Computed values

Crystal, Space group, Functional, Volume per atom [Å3/atom]
ordered In₀.₆Ga₀.₄Sb₀.₈As₀.₂, I-4m2, PET-OMat-S (machine-learned potential), 32.5
Ru₂As₃N, Pm, r2SCAN, 14.8
Ni₂RhAl₃, P3m1, HSE06, 13.1
ordered PbSe₀.₅Te₀.₅, P4/mmm, GFN1-xTB (tight binding), 28.3